FeCo3AlSi (P3m1), axis: c
functional: PBE, intrinsic part, bands filled at 300 K
anomalous Hall conductivity: 105 S/cm
anomalous Nernst conductivity: 0.10 A/(m K)